Calculated properties

film of cubic CdS (110) on BaHCl (101) | r2SCAN+rVV10 with HSE06 band edges | VBM of the film relative to the substrate 0.72 eV | CBM of the film relative to the substrate -1.60 eV
Se on the shared Ge/Si sublattice at the interface of PtSi(110) with Si0.5Ge0.5(111), 1.25×10¹⁴ per cm² | r2SCAN (remark: an idealized interface; this method failed its lab check) | relative energy (Si site in bulk-like PtSi vs. main interface site) 2.39 eV
GaN (0001) contacted by ZrZn2 | r2SCAN with HSE06 band edges (remark: this method failed its lab check) | n-SBH 0.42 eV | p-SBH 2.74 eV
film of InSb (110) on orthorhombic BaTiO3 (010) | r2SCAN+rVV10 with HSE06 band edges | VBM of the film relative to the substrate 3.06 eV | CBM of the film relative to the substrate -0.37 eV
GaSb (110) contacted by YGe | r2SCAN | interface energy 0.29 J m-2
InP (110) contacted by MgAg | r2SCAN | interface energy 0.24 J m-2
Ru2Si on Si(111), with segregated S | r2SCAN | interface energy 0.03 J m-2
Cmcm TlI(010) on P-3m1 CaZn2As2(0001) | r2SCAN+rVV10 with HSE06 band edges | VBM of the film relative to the substrate -1.39 eV
BeTe (001) contacted by HfPt3 | r2SCAN with HSE06 band edges (remark: this method failed its lab check) | n-SBH 1.77 eV | p-SBH 0.64 eV
NaTaO3/KTa0.75Nb0.25O3 (substrate: Ba0.5Sr0.5TiO3(001)) | a dielectric-dependent hybrid+SOC | VBM of the first layer relative to the second layer -0.069 eV | calculated band gap of the first layer 4.221 eV | calculated band gap of the second layer 3.500 eV
4H-SiC (000-1) contacted by HfMo2 | r2SCAN with HSE06 band edges (remark: this method failed its lab check) | n-SBH 1.56 eV | p-SBH 1.57 eV
RbAu (110) on InN (11-20) | r2SCAN+rVV10 | work of separation 0.73 J m-2 | minimum interfacial distance 2.44 Å | interface dipole Δ -1.83 eV
R-3m NiBr2(0001) on F-43m BeSe(111)A | r2SCAN+rVV10 with HSE06 band edges | VBM of the film relative to the substrate -1.80 eV | CBM of the film relative to the substrate -1.86 eV
GaN covered by Zr0.8La0.2O1.63N0.18 | r2SCAN with hybrid band edges (remark: a learned potential made the glass) | VBM of the semiconductor relative to the insulator 0.318 eV
Fd-3m C(110) on I41/a NbO2(100) | r2SCAN+rVV10 | minimum interfacial distance 1.41 Å
I-42m Cu2WS4(001) on Fm-3m LiF(100) | r2SCAN+rVV10 | work of separation 0.23 J m-2 | minimum interfacial distance 2.86 Å | interface dipole Δ -0.04 eV